Computed values

Calculations on Pb4Ga4GeS12 [P-42_1c, No. 114] with r2SCAN yield a Ge 4s PDOS per atom integrated over occupied states of 1.2, a mean energy of the filled germanium 4s states measured from the valence band edge of -9.70 eV, a Ge 4p PDOS per atom integrated over occupied states of 2.2, a S 3p PDOS per atom integrated over occupied states of 4.6 and a mean energy of the filled sulfur 3p states measured from the valence band edge of -1.93 eV.